Calculated properties

1. amorphous InGaZnO4 (cooled at 3 K/ps), O atom (neighbours Zn at 2.08 Å (which has 4 O), Ga at 2.13 Å (4 O), In at 2.16 Å (6 O), In at 2.17 Å (5 O); 2.52 Å from the defect) at interstitial H (charge -1; as H on metal; nearest metals Ga at 1.6 Å, Zn at 1.8 Å, Zn at 2.5 Å, Ga at 2.6 Å and Zn at 2.7 Å): DFT-r2SCAN (remark: not checked against measurements; a learned potential made the glass; usually not the lowest form at this charge; without the cell's charged background, about 0.2 eV higher per unit of positive charge; with the core hole its sign may differ) initial-state oxygen 1s core-electron binding energy minus its mean value in the film without defects -0.35 eV, initial-state chemical shift of the O 1s XPS binding energy from the same atom's defect-free value -0.42 eV
2. non-crystalline In-Ga oxide of metal composition In:Ga = 3:1, O atom (bonded to 4 In; 3.20 Å from the defect) at interstitial H (charge -1; as H on metal; nearest metals In at 1.8 Å, In at 1.9 Å, Ga at 2.8 Å, Ga at 3.2 Å and In at 3.5 Å): DFT-r2SCAN (remark: not checked against measurements; a learned potential made the glass; usually not the lowest form at this charge; without the cell's charged background, about 0.2 eV higher per unit of positive charge; with the core hole its sign may differ) initial-state oxygen 1s core-electron binding energy minus its mean value in the film without defects -0.14 eV, initial-state chemical shift of the O 1s XPS binding energy from the same atom's defect-free value 0.02 eV
3. Ga2O3 in the amorphous state, O atom (bonded to 3 Ga; 3.52 Å from the defect) at interstitial H (charge -1; as a hydroxyl; nearest metals Ga at 2.3 Å, Ga at 2.5 Å, Ga at 2.6 Å, Ga at 2.9 Å and Ga at 3.2 Å): DFT-r2SCAN (remark: not checked against measurements; a learned potential made the glass; metals trap two of the electrons, and in HSE06 such forms are almost never as stable as charge +1; includes a lasting rearrangement of the glass; without the cell's charged background, about 0.2 eV higher per unit of positive charge; with the core hole its sign may differ) initial-state oxygen 1s core-electron binding energy minus its mean value in the film without defects 0.12 eV, initial-state chemical shift of the O 1s XPS binding energy from the same atom's defect-free value 0.09 eV
4. amorphous In-Ga-Zn oxide (In:Ga:Zn = 3:1:2), O atom (neighbours In at 2.03 Å (which has 5 O), Ga at 2.08 Å (4 O), In at 2.14 Å (6 O), In at 2.19 Å (6 O); H at 2.29 Å; 2.29 Å from the defect) at interstitial H (charge -1; as H on metal; nearest metals Ga at 1.8 Å, In at 1.8 Å, Zn at 2.9 Å, In at 3.0 Å and In at 3.3 Å): DFT-r2SCAN (remark: not checked against measurements; a learned potential made the glass; usually not the lowest form at this charge; without the cell's charged background, about 0.2 eV higher per unit of positive charge; with the core hole its sign may differ) initial-state oxygen 1s core-electron binding energy minus its mean value in the film without defects 0.06 eV, initial-state chemical shift of the O 1s XPS binding energy from the same atom's defect-free value -0.32 eV
5. In-Ga-Zn oxide (amorphous, 2:1:1 metal atomic ratio), O atom (bonded to 1 In, 1 Ga and 2 Zn; 2.93 Å from the defect) at an O vacancy holding one H (charge +1; as H on metal; the missing O was bonded to 1 Ga and 2 Zn; nearest metals Ga at 1.9 Å, Zn at 2.0 Å, Zn at 2.8 Å, Zn at 3.0 Å and Zn at 3.3 Å): DFT-r2SCAN (remark: not checked against measurements; a learned potential made the glass; without the cell's charged background, about 0.2 eV higher per unit of positive charge; with the core hole its sign may differ) initial-state oxygen 1s core-electron binding energy minus its mean value in the film without defects 0.48 eV, initial-state chemical shift of the O 1s XPS binding energy from the same atom's defect-free value 0.04 eV
6. amorphous In-Ga-Zn oxide (In:Ga:Zn = 1:1:2), O atom (bonded to 3 In and 1 Zn; 3.01 Å from the defect) at an O vacancy (charge +2; the missing O was bonded to 1 Ga and 2 Zn; nearest metals Zn at 1.9 Å, Zn at 2.1 Å, Ga at 2.6 Å, Ga at 3.1 Å and Zn at 3.2 Å): DFT-r2SCAN (remark: not checked against measurements; a learned potential made the glass; without the cell's charged background, about 0.2 eV higher per unit of positive charge; with the core hole its sign may differ) initial-state oxygen 1s core-electron binding energy minus its mean value in the film without defects -0.06 eV, initial-state chemical shift of the O 1s XPS binding energy from the same atom's defect-free value 0.42 eV
7. In-Ga-Zn oxide (amorphous, 5:1:6 metal atomic ratio), O atom (bonded to 2 In, 1 Ga and 1 Zn; 3.31 Å from the defect) at an O vacancy (charge 0; the missing O was bonded to 1 In and 3 Zn; nearest metals In at 1.5 Å, Zn at 1.5 Å, Zn at 2.4 Å, Zn at 2.9 Å and In at 3.5 Å): DFT-r2SCAN (remark: not checked against measurements; a learned potential made the glass; it may ionize in a larger cell; with the core hole its sign may differ) initial-state oxygen 1s core-electron binding energy minus its mean value in the film without defects 0.21 eV, initial-state chemical shift of the O 1s XPS binding energy from the same atom's defect-free value 0.03 eV
8. amorphous In-Ga-Zn oxide (In:Ga:Zn = 3:1:1), O atom (bonded to 2 In and 1 Ga; to 3 In and 1 Ga without the defect; 3.34 Å from the defect) at an O vacancy (charge +2; the missing O was bonded to 2 In and 1 Ga; nearest metals Ga at 1.9 Å, In at 2.2 Å, In at 2.2 Å, In at 3.4 Å and In at 3.8 Å): DFT-r2SCAN (remark: not checked against measurements; a learned potential made the glass; includes a lasting rearrangement of the glass; without the cell's charged background, about 0.2 eV higher per unit of positive charge; with the core hole its sign may differ) initial-state oxygen 1s core-electron binding energy minus its mean value in the film without defects 0.34 eV, initial-state chemical shift of the O 1s XPS binding energy from the same atom's defect-free value -0.22 eV